DFT results

According to r²SCAN molecular dynamics, the recoil ejection of Cl from the surface of (100)-oriented copper with 1.0 × 10¹⁴ chlorine atoms/cm² added to its bare surface (outermost Cl atom with 4 Cl-Cu bonds to the surface, 3.771 eV recoil along the outward surface normal, 1.01 nm² cell, 0 K, single trajectory) (remark: the fragment may still share charge with the slab where its flight was stopped) has a Cl rise (t = 13.21 fs) of 0.58 angstrom, a Cl rise (t = 24.46 fs) of 1.03 angstrom, a Cl rise (t = 40.16 fs) of 1.56 angstrom, a Cl rise (t = 55.75 fs) of 2.00 angstrom and a Cl rise (t = 77.96 fs) of 2.53 angstrom.
According to r²SCAN molecular dynamics, the recoil ejection of Cl from the surface of Si0.5Ge0.5(100)-(2×1), with one H on each dimer atom, then modified (H replaced by Cl: 6.5 per nm²) (one trajectory with 4.014 eV imparted along the outward normal to the topmost atom, Cl, held to the surface by 1 Cl-Ge bond, 1.22 nm² surface cell at 0 K) has a Cl rise (t = 13.19 fs) of 0.58 angstrom, a Cl rise (t = 25.17 fs) of 1.02 angstrom, a Cl rise (t = 43.24 fs) of 1.55 angstrom, a Cl rise (t = 66.26 fs) of 2.05 angstrom and a Cl rise (t = 94.08 fs) of 2.53 angstrom.
At the r²SCAN molecular dynamics level, the recoil ejection of Cl from the surface of (111) face of silicon with every top atom singly terminated by hydrogen and a subsequent HCl loading of 5.2 nm⁻² (one trajectory with 6.204 eV imparted along the outward normal to the topmost atom, Cl, held to the surface by 1 Cl-Si bond, 1.15 nm² surface cell at 0 K) shows a Cl rise (t = 9.27 fs) of 0.52 angstrom, a Cl rise (t = 20.02 fs) of 1.05 angstrom, a Cl rise (t = 32.65 fs) of 1.58 angstrom, a Cl rise (t = 45.85 fs) of 2.02 angstrom, a Cl rise (t = 63.45 fs) of 2.52 angstrom and a Cl rise (t = 83.25 fs) of 3.00 angstrom.